Computed values

zinc blende Al0.67Sc0.33N with Mg on 18.8% of the cation sites and compensating vacancies on 6.25% of the N sites, stress-free, one quasi-random Al23Sc16Mg9N45 cell by HSE06 on r²SCAN+rVV10 geometries (remark: not checked against measurements) -> ΔE relative to wurtzite 142.0 meV per formula unit
wurtzite AlN with 8.33% Lu on the cation sublattice, (0001) thin film, in-plane biaxial strain -2%, one Al44Lu4N48 quasirandom supercell, homogeneous ferroelectric switching along the path through the planar h-BN-like configuration by r²SCAN+rVV10 (remark: this method missed its lab check; real films switch at far lower fields) -> theoretical intrinsic coercivity from the steepest slope of the polarization-reversal path, forward 44.6 MV/cm, backward-switching intrinsic Ec, from the steepest gradient of the energy–polarization path 44.7 MV/cm
electron-induced loss of a singly charged fluorine cation from gas-phase TaF4(NCO) leaving neutral TaF3(NCO) and 2 free electrons by ωB97M-V//ωB97X-D3(BJ) (remark: not checked against measurements) -> thermodynamic energy threshold E_thr at 0 K 23.34 eV
Si-O bond breaking by NH3(aq) in SiO2 modeled as a Si(OH)F2-OSiH3 cluster, 3 added explicit waters, c(etchant) = 1 mol/L, along the associative path by PBE0-D3(BJ)/SMD//B3LYP-D4 (remark: this method missed its lab check) -> Int3 adduct free energy vs. free reactants (25 °C) 50.7 kJ/mol, relative Gibbs energy of TS4 (Si-O bond breaking, 25 °C, separated reactants set to zero) 50.8 kJ/mol, ΔG of the product complex vs. separated reactants (25 °C) 17.6 kJ/mol
InN (space group #186), 90° Shockley partial dislocation on the basal plane, Burgers vector 1/3⟨1-100⟩, line along ⟨11-20⟩, glide plane (0001), core structure: glide set, with the double-period reconstruction, dipole array with cores 17 Å apart by DFT-r2SCAN (remark: not checked against measurements) -> minimum Voronoi atomic volume deviation from the bulk value in the N dislocation core -14.1 %, maximum Voronoi volumetric strain of an atom at the N core, relative to bulk 7.4 %
second transition state in the aqueous cleavage of the Ge-Ge bond of Ge(OGeH3)3-GeH3 (a cluster model of germanium under its native oxide) by water, 3 further explicit waters, in pure water, associative path; at this point: Ge-Ge breaks by ωB97M-V/SMD//B3LYP-D4 -> Wiberg index of the scissile Ge–Ge bond to the leaving group 0.16, net atomic charge of the germanium centre from intrinsic atomic orbitals 1.68 e, intrinsic atomic orbital (IAO) charge of the departing germanium -0.36 e
Si0.5Ge0.5(100)-(2×1), with one H on each dimer atom, band of the Ge-H stretch of GeH bonded to three Si (one mode per cell) at the reacting site after the step Si-H* + MoO2Cl2 → Si-MoO2Cl* + HCl, 1.2 nm² cell by rev-vdW-DF2 (remark: not checked against measurements; one random arrangement of the alloy; the product may have lower forms) -> surface-normal component of the infrared intensity per cell 9.1 km/mol
regular Hf-O bond near the interface of monoclinic HfO2(001) on amorphous SiO2, 0.3 Å into the monoclinic HfO2 from interface 1, total charge 0, reaction: Hf-O + HF → Hf-F + H-O by RPBE (remark: one path at one site in one model; the bonds that change differ from those named; not checked against measurements) -> initial-state energy on the reaction path, measured from the bare neutral site and isolated HF 0.14 eV, transition-state energy relative to the isolated neutral site and gas-phase HF 0.44 eV, formation energy of the final state from the neutral site and gas-phase HF 0.18 eV
diffusion of C toward the bulk at the Co/Si-terminated CoSi(100) surface, C coverage 1.3 atoms/nm², from the most stable surface site to the most stable subsurface site up to 2.15 Å deep by rev-vdW-DF2 + harmonic transition-state theory (remark: not checked against measurements) -> lg(k/s⁻¹) at 200 °C 6.3, lg(k/s⁻¹) at 300 °C 7.5, lg(k/s⁻¹) at 400 °C 8.3
an isolated pair of neutral Li and W atoms, lowest electronic state found, classical scattering by the repulsive part of the potential, by centre-of-mass energy by scalar-relativistic LDA (remark: not checked against measurements) -> transport cross section at 100 eV 2.07 Å², transport cross section at 300 eV 1.13 Å², transport cross section at 1000 eV 0.515 Å², transport cross section at 3000 eV 0.218 Å²
aqueous cleavage of the Si-N bond of Si(NH2)2F-NHSiH3 (a cluster model of silicon nitride) by H2O2 (keeping its O-O bond), 3 added explicit waters, c(etchant) = 1 mol/L, along the associative path by ωB97M-V/SMD//B3LYP-D4 (remark: this method missed its lab check; the change with temperature is unreliable; probably overstates the barrier, as another protonated group would leave first; ωB97M-V's Si-N barriers are far below those from measured etch rates) -> Gibbs energy of activation at 80 °C taken as the largest increase from the reactants or any preceding minimum 64.2 kJ/mol, log₁₀(k_TST/s⁻¹) per bond (80 °C, [etchant] = 1 M) 3.4
Y-doped tetragonal (P42/nmc) Hf0.5Zr0.5O2 with Y on 12.5% of cation sites and compensating vacancies on 3.12% of O sites, polar-phase (111) in-plane lattice, ε∥ = 0%, this phase in its lowest-energy epitaxial orientation, single quasirandom Hf14Zr14Y4O62 supercell by r²SCAN+rVV10 (remark: not checked against measurements; the tetragonal cell is distorted, and is tetragonal only on average) -> mean high-frequency relative permittivity 4.78